Calculated properties

crystal  symmetry  method  result
B4 Rh5 Sr2  Fmmm, no. 69  r2SCAN  resistivity times mean free path along worst axis 21.0 ×10⁻¹⁶ Ω m²
Ba7 Bi2 O2 Pd1  I4/mmm, no. 139  r²SCAN+rVV10  resistivity times mean free path along worst axis 396 ×10⁻¹⁶ Ω m²; spin polarisation of current 14 %
KThCu2P2  P-3m1  r2SCAN  resistivity times mean free path along worst axis 268 ×10⁻¹⁶ Ω m²
Fe3 Ta2 Y1  P4/mmm, no. 123  r2SCAN  resistivity times mean free path along worst axis 30.5 ×10⁻¹⁶ Ω m²; spin polarisation of current 17 %
Zr5Al  Cmmm  r2SCAN  resistivity times mean free path along worst axis 16.5 ×10⁻¹⁶ Ω m²
Sr2MgZn3Al4  P-4m2  r2SCAN  resistivity times mean free path along worst axis 18.0 ×10⁻¹⁶ Ω m²
ordered Zr0.5Ti0.5Sb0.5P0.5  P63mc, no. 186  r2SCAN  resistivity times mean free path along worst axis 46.1 ×10⁻¹⁶ Ω m²
Cu1 In1 Te3 Ti1  P21/m, no. 11  r²SCAN+rVV10  resistivity times mean free path along worst axis 776 ×10⁻¹⁶ Ω m²
Ge3 La5 P1  P63/mcm, no. 193  r2SCAN  resistivity times mean free path along worst axis 832 ×10⁻¹⁶ Ω m²
La2MgZr  P4/mmm  r2SCAN  resistivity times mean free path along worst axis 18.5 ×10⁻¹⁶ Ω m²
Au3 Mn2 Zn1  Cmmm, no. 65  r2SCAN  resistivity times mean free path along worst axis 13.7 ×10⁻¹⁶ Ω m²; spin polarisation of current 12 %
Pd8 Ti2 Zr1  C2/m, no. 12  r2SCAN  resistivity times mean free path along worst axis 23.2 ×10⁻¹⁶ Ω m²
Ir1 Rh1  C2/m, no. 12  r2SCAN  resistivity times mean free path along worst axis 5.33 ×10⁻¹⁶ Ω m²
Mg12InSn3  P4/mmm  r2SCAN  resistivity times mean free path along worst axis 14.9 ×10⁻¹⁶ Ω m²
W3Mo13  Amm2  r2SCAN  resistivity times mean free path along worst axis 7.46 ×10⁻¹⁶ Ω m²
Au1 Pd14 Zn1  Amm2, no. 38  r2SCAN  resistivity times mean free path along worst axis 14.0 ×10⁻¹⁶ Ω m²; spin polarisation of current 12 %
Ga1 In12 Sn3  P4/mmm, no. 123  r2SCAN  resistivity times mean free path along worst axis 10.9 ×10⁻¹⁶ Ω m²
Ge4 Mn1 Ni1 Y2  Amm2, no. 38  r2SCAN  resistivity times mean free path along worst axis 36.1 ×10⁻¹⁶ Ω m²
Ge1 Ru1 Y2  P21/m, no. 11  r2SCAN  resistivity times mean free path along worst axis 65.5 ×10⁻¹⁶ Ω m²
Ca2 Ga4 In1 Pt3  P-4m2, no. 115  r2SCAN  resistivity times mean free path along worst axis 30.6 ×10⁻¹⁶ Ω m²
Sb1 Si1 Te2 Y4  P2/m, no. 10  r²SCAN+rVV10  resistivity times mean free path along worst axis 31.1 ×10⁻¹⁶ Ω m²
Co3 Ir1  Cmmm, no. 65  r2SCAN  resistivity times mean free path along worst axis 7.08 ×10⁻¹⁶ Ω m²; spin polarisation of current 7 %
PtAsO4  I41md  r2SCAN  resistivity times mean free path along worst axis 118 ×10⁻¹⁶ Ω m²
Al1 Cu1 Pd2 Sc4  R-3m, no. 166  r2SCAN  resistivity times mean free path along worst axis 16.0 ×10⁻¹⁶ Ω m²